DFT results

O vacancy with added 2 H near the interface of SiO2 on Si(001) (model 3), depth in a-SiO2 = 1.8 Å, relative to interface 1 by r2SCAN (remark: one site in one model; a metastable level in HSE06; the passivant doesn't stay bonded at the defect; the same calculation in HSE06 missed its lab check) -> transition level above valence band of Si (+2/+1) 0.28 eV